crystal, space group, case, theory, remark, result
WMoO6, "Pmm2, orthorhombic", -, PBE, doubtful: the gap is so narrow that the bands may be inverted, hole effective mass mh* harmonically averaged over directions 1.677 m_0
BaCaTi2O6, "P4/mmm, tetragonal", -2% strain applied along the [001] axis, PW91, doubtful, hole effective mass mh* harmonically averaged over directions 1.147 m_0
tin monoxide, "Pmn2_1, orthorhombic", "(010) biaxial strain, ε = -1%", LAK, -, hole effective mass mh* harmonically averaged over directions 0.827 m_0
LaCuSTe, "P2_1/c, monoclinic", "(010) biaxial strain, ε = -0.75%", PBEsol, -, hole effective mass mh* harmonically averaged over directions 0.259 m_0; E_strain 1.070 meV per atom; average in-plane stress (tensile positive) -0.947 GPa
Sr2HfTiO6, Pmm2, +2% uniaxial strain along [010], PBE, doubtful, hole effective mass mh* harmonically averaged over directions 1.435 m_0
GaAl4Sb5, "R3m, rhombohedral", "under biaxial strain of +1.5% in the (0001) plane, other dimensions fixed", LDA, -, hole effective mass mh* harmonically averaged over directions 0.134 m_0; E_strain 5.399 meV per atom; average in-plane stress (tensile positive) 1.967 GPa
CdZn4SSe4, "Imm2, orthorhombic", "[001], [100] shear strain component = +2.4%", PBE, -, hole effective mass mh* harmonically averaged over directions 0.252 m_0
Ge2O3, "Cmcm, orthorhombic", -, r2SCAN+rVV10, doubtful, hole effective mass mh* harmonically averaged over directions 1.633 m_0
W3S4Se2, -, "ultrathin sheet, under an in-plane biaxial strain of +2.4%", GFN1-xTB (tight binding), -, "hole effective mass mh* harmonically averaged over directions 0.993 m_0; E_strain 13.84 meV per atom; average in-plane stress σ2D (+ tensile, − compressive) 2.924 N/m"
K4HfCO6, "Imm2, orthorhombic", -, PBEsol, doubtful, hole effective mass mh* harmonically averaged over directions 7.880 m_0
PbSrZr2O6, "Fm-3m, cubic", -, PBEsol, doubtful, hole effective mass mh* harmonically averaged over directions 1.436 m_0
Bi4SSe5, -, sheet, PBEsol, doubtful, hole effective mass mh* harmonically averaged over directions 1.632 m_0
rhombohedral lithium niobate, "R3c, rhombohedral", -, PBEsol, -, hole effective mass mh* harmonically averaged over directions 1.849 m_0
Al2B2N3P, "Pmm2, orthorhombic", -, PBE, doubtful, hole effective mass mh* harmonically averaged over directions 0.709 m_0
SnSiGe2O8, P-1, -0.5% biaxial strain in the (001) plane, BLYP, -, hole effective mass mh* harmonically averaged over directions 1.477 m_0; E_strain 0.671 meV per atom; average in-plane stress (tensile positive) -1.699 GPa
SnHfO3, R-3, -, r2SCAN+rVV10, -, hole effective mass mh* harmonically averaged over directions 0.535 m_0